{"formula": "gaseous BBr3(OMe2)", "case": "name: tribromo(dimethyl ether)boron", "xc": "ωB97X-D3(BJ)", "max. bond angle Br-B-O [degrees]": 107}